CoMoO3(SeO3)·H2O (space group P-1, #2) by r2SCAN+U -> Co-projected ⟨ω$_{ph}$⟩ 189 cm-1, Mo-projected ⟨ω$_{ph}$⟩ 281 cm-1, H-projected ⟨ω$_{ph}$⟩ 1661 cm-1, Se-projected ⟨ω$_{ph}$⟩ 256 cm-1, O-projected ⟨ω$_{ph}$⟩ 442 cm-1
Mg$_{6}$HfS$_{8}$ (space group No. 225) by r2SCAN meta-GGA -> Mg-projected ⟨ω$_{ph}$⟩ 216 cm-1, Hf-projected ⟨ω$_{ph}$⟩ 107 cm-1, S-projected ⟨ω$_{ph}$⟩ 239 cm-1
CaCu$_{2}$Sn$_{2}$ (space group No. 12) by r2SCAN meta-GGA -> Ca-projected ⟨ω$_{ph}$⟩ 132 cm-1, Cu-projected ⟨ω$_{ph}$⟩ 150 cm-1, Sn-projected ⟨ω$_{ph}$⟩ 112 cm-1
Zn$_{2}$V$_{3}$O$_{8}$ (space group No. 1) by r2SCAN+U -> Zn-projected ⟨ω$_{ph}$⟩ 180 cm-1, V-projected ⟨ω$_{ph}$⟩ 303 cm-1, O-projected ⟨ω$_{ph}$⟩ 461 cm-1
CsIn$_{7}$S$_{9}$ (space group No. 59) by r2SCAN+rVV10 -> Cs-projected ⟨ω$_{ph}$⟩ 51 cm-1, In-projected ⟨ω$_{ph}$⟩ 119 cm-1, S-projected ⟨ω$_{ph}$⟩ 235 cm-1
gamma-Bi$_{2}$WO$_{6}$ by r2SCAN meta-GGA -> Bi-projected ⟨ω$_{ph}$⟩ 102 cm-1, W-projected ⟨ω$_{ph}$⟩ 200 cm-1, O-projected ⟨ω$_{ph}$⟩ 420 cm-1
Rb$_{2}$In$_{3}$ (space group No. 139) by r2SCAN meta-GGA -> centroid of the phonon DOS 74 cm-1, first-moment Debye temperature 142 K, maximum phonon gap 0 cm-1, zero-point energy 13.8 meV per atom, specific isochoric heat capacity c$_{v}$ at T = 298 K 0.239 kJ/(kg K)
BaSrSiO4 (space group P212121) by r2SCAN meta-GGA -> Ba-projected ⟨ω$_{ph}$⟩ 105 cm-1, Sr-projected ⟨ω$_{ph}$⟩ 139 cm-1, Si-projected ⟨ω$_{ph}$⟩ 590 cm-1, O-projected ⟨ω$_{ph}$⟩ 426 cm-1
ScTaO$_{4}$ (space group No. 14) by r2SCAN meta-GGA -> Sc-projected ⟨ω$_{ph}$⟩ 268 cm-1, Ta-projected ⟨ω$_{ph}$⟩ 170 cm-1, O-projected ⟨ω$_{ph}$⟩ 447 cm-1
Ta$_{2}$PdSe$_{2}$S$_{4}$ (space group No. 12) by r2SCAN+rVV10 -> centroid of the phonon DOS 212 cm-1, first-moment Debye temperature 408 K, maximum phonon gap 0 cm-1, zero-point energy 39.5 meV per atom, specific isochoric heat capacity c$_{v}$ at T = 298 K 0.269 kJ/(kg K)
Ga$_{2}$Te$_{3}$ (space group No. 9) by r2SCAN+rVV10 -> Ga-projected ⟨ω$_{ph}$⟩ 160 cm-1, Te-projected ⟨ω$_{ph}$⟩ 104 cm-1
Cu$_{2}$ZnSnSe$_{3}$S (space group No. 8) by r2SCAN meta-GGA -> Cu-projected ⟨ω$_{ph}$⟩ 117 cm-1, Zn-projected ⟨ω$_{ph}$⟩ 139 cm-1, Sn-projected ⟨ω$_{ph}$⟩ 138 cm-1, Se-projected ⟨ω$_{ph}$⟩ 156 cm-1, S-projected ⟨ω$_{ph}$⟩ 263 cm-1
ThTa$_{2}$O$_{7}$ (space group No. 12) by r2SCAN meta-GGA -> Th-projected ⟨ω$_{ph}$⟩ 119 cm-1, Ta-projected ⟨ω$_{ph}$⟩ 189 cm-1, O-projected ⟨ω$_{ph}$⟩ 448 cm-1
ZrFeRhAl (space group F-43m) by r2SCAN meta-GGA -> centroid of the phonon DOS 214 cm-1, first-moment Debye temperature 410 K, maximum phonon gap 34 cm-1, zero-point energy 39.8 meV per atom, specific isochoric heat capacity c$_{v}$ at T = 298 K 0.328 kJ/(kg K)
Ba$_{2}$As$_{6}$O$_{11}$ (space group No. 1) by r2SCAN meta-GGA -> Ba-projected ⟨ω$_{ph}$⟩ 90 cm-1, As-projected ⟨ω$_{ph}$⟩ 225 cm-1, O-projected ⟨ω$_{ph}$⟩ 412 cm-1
CsVCl$_{3}$ (space group No. 194) by r2SCAN+U+rVV10 -> Cs-projected ⟨ω$_{ph}$⟩ 55 cm-1, V-projected ⟨ω$_{ph}$⟩ 212 cm-1, Cl-projected ⟨ω$_{ph}$⟩ 173 cm-1